Task: estimate the HSE06 on r2SCAN geometries result for an O atom (bonded to 1 In and 2 Ga; 3.01 Å from the defect) at interstitial H (charge -1; as a hydroxyl; nearest metals Ga at 2.2 Å, Ga at 2.3 Å, Ga at 2.6 Å, Zn at 2.7 Å and Ga at 2.8 Å) in a-InGaZnO4 obtained at a quenching rate of 270 K ps⁻¹ (remark: such values missed their lab check; a learned potential made the glass; metals trap two of the electrons, and in HSE06 such forms are almost never as stable as charge +1; includes a lasting rearrangement of the glass).
Answer: ¹⁷O quadrupolar coupling constant C_Q 5.88 MHz

Task: estimate the PBEsol on r2SCAN+rVV10 geometries result for a freestanding Hf0.5Zr0.5O2 membrane with (001) faces and 6 cation layers, derived from the monoclinic P21/c polymorph (alternating Hf and Zr planes, 1 O replaced by NH per 27 Å² cell on each surface) (remark: not checked against measurements).
Answer: E_surf (mean of both faces, relative to the crystal and free NH3 and H2O at 0 K) 2.24 J/m^2, energy measured from bulk monoclinic (P21/c) and reservoirs of free NH3 and H2O at 0 K 621.2 meV per cation, parent bulk phase energy with the monoclinic (P21/c) bulk set to zero 0.1 meV per cation and energy per O-to-NH exchange on the clean film by reaction with NH3 and loss of H2O (products minus reactants) 1.037 eV

Task: estimate the transition-state theory on HSE06-D3(BJ)//r2SCAN+rVV10 result for the reaction Mo(cht)(CO)3 → Mo(cht)(CO)2* + CO (Mo(cht)(CO)3 = tricarbonyl(cycloheptatriene)molybdenum) at a full inhibitor layer of ethanol (bound by EtOH + OH* → C2H5O* + H2O; 5.4 per nm²) on non-crystalline Al2O3 with 7.2 surface OH groups per square nanometer (surface cell area 1.11 nm², p = 10 Pa) (remark: not checked against measurements; from a constrained structure, not a true saddle; one patch of a glass that a learned potential made; the slab has a lower form; with estimated vibrations).
Answer: lg(k/s⁻¹) for the reaction starting from the adsorbed state, 250 °C -39.8

Q: What does one-shot HSE06 on r2SCAN+rVV10 orbitals and geometries give for a Pca2_1 ZrO2 (110) slab in vacuum (8 cation layers) (bulk P along [001], NH-substituted surfaces (1 O replaced per 37 Å² on each)) (remark: not checked against measurements; sensitive to the arrangement of H; the k-mesh can miss a band edge)?
A: The IP (average of both sides) is 6.11 eV, the electron affinity χ (two-surface average) is 1.28 eV and the theoretical band gap (counting any surface states) is 4.83 eV.

Task: estimate the HSE06 ΔSCF on r2SCAN+rVV10 geometries result for a C atom (bonded to O and Co, and to O of the surface) of intact adsorbed CoCp(CO)2 on surface-hydroxylated m-HfO2(-111) (2.3 OH_t and 2.3 OH_br per nm²) (adsorbed at an areal density of 0.76/nm²) (remark: not checked against measurements; a bond of the surface opens; less sure, as electrons probably drifted into a level that the hole pulls down).
Answer: core-level C 1s binding-energy shift (relative to C bonded to O and Co in gaseous CoCp(CO)2) -0.60 eV

Task: estimate the ωB97X-D3(BJ) result for gaseous GeH2(OMe2)⁻ (doublet, in loosely held pieces, anion of: (dimethyl ether)dihydridogermanium).
Answer: smallest Ge–H separation 1.618 Å and Ge–O interatomic distance 4.857 Å

Task: estimate the r²SCAN result for interstitial C at the coincidence interface of B20 CoSi(001) with bcc Ta(110) (one solute atom per 1.15 nm², matched at 6:15 surface cells, rotated by 1°, Ta strained by 2.7% and -3.2%) (remark: this method missed its lab check; an idealized interface, with no sites tried inside the Ta; the host has moments that may be an artifact; the interface was relaxed in a higher electronic state; the conductor would break within itself first).
Answer: Rice-Wang ΔW_sep per solute, solute retained on the cleaved Ta surface (< 0 embrittling) -0.79 eV and segregation-induced change in ideal work of fracture per unit area, solute ending up on the Ta fracture surface -0.11 J/m^2

Q: What does r2SCAN molecular dynamics give for a lattice Si atom given an initial recoil energy in cubic Si (space group No. 227) (144-atom simulation box at 0 K, 4 bonded Si neighbours, knock-on along [-0.17 -0.23 1] at 39° to the direction towards one of them, Si atom 1.8 Å forward along the recoil axis and 1.5 Å off it) (remark: not checked against measurements; may be too low, as the damage wasn't relaxed)?
A: The TDE for any surviving defect is 19.7 eV and the TDE for Frenkel pair production (PKA or any other atom) is 19.7 eV.

Q: What does transition-state theory with Eckart tunneling on PBE0-D3(BJ)//ωB97X-D3(BJ) give for the gas-phase abstraction B(CH3)3 + H → B(CH2)(CH3)2 + H2?
A: The log10 k at 100 °C (high-pressure limit, k in cm³ molecule⁻¹ s⁻¹) is -11.9, the log10 k at 200 °C (high-pressure limit, k in cm³ molecule⁻¹ s⁻¹) is -11.5, the log10 k at 300 °C (high-pressure limit, k in cm³ molecule⁻¹ s⁻¹) is -11.2 and the log10 k at 400 °C (high-pressure limit, k in cm³ molecule⁻¹ s⁻¹) is -11.0.

Q: What does LAK on r2SCAN geometries give for a Ga atom (neighbours O at 1.80, 1.87 and 1.90 Å; H at 1.64 Å; nearest metal Ga at 2.98 Å; 1.64 Å from the defect) at an O vacancy holding one H (charge 0; as H on metal; the missing O was bonded to 3 Ga; nearest metals Ga at 1.8 Å, Ga at 1.8 Å, Ga at 2.0 Å, Ga at 3.5 Å and Zn at 3.5 Å) in amorphous phase of In-Ga-Zn-O with 1:3:2 cation stoichiometry (remark: not checked against measurements; a learned potential made the glass; it may ionize in a larger cell; the isotropic part lacks core polarization; this form is never the stable one in HSE06)?
A: The Fermi contact term of the ⁶⁹Ga nucleus is 846 MHz, the ⁶⁹Ga hyperfine tensor eigenvalue closest to zero is 809 MHz, the principal ⁶⁹Ga HFCC (middle in magnitude) is 810 MHz and the ⁶⁹Ga hyperfine tensor eigenvalue of greatest magnitude is 918 MHz.

Q: What does r2SCAN+rVV10//rev-vdW-DF2 give for cyclo[CH2CH2CH2CH2CHCH] adsorbed on Ru(0001) (remark: the same calculation in rev-vdW-DF2 missed its lab check on binding energies)?
A: The ΔG of adsorption at 200 °C and a pressure of 10 Pa, harmonic adsorbate model is -0.56 eV, the ΔG of adsorption at 300 °C and a pressure of 10 Pa, harmonic adsorbate model is -0.29 eV and the ΔG of adsorption at 400 °C and a pressure of 10 Pa, harmonic adsorbate model is -0.03 eV.

Q: What does rev-vdW-DF2 give for the surface reaction CO2(a) → CO(a) + O(a) on Mo(110) at a pre-existing CO coverage of 7.1 nm⁻² (simulation cell of 1.12 nm² in the surface plane) (remark: not checked against measurements)?
A: The ΔE_rxn (species adsorbed separately) is -1.45 eV.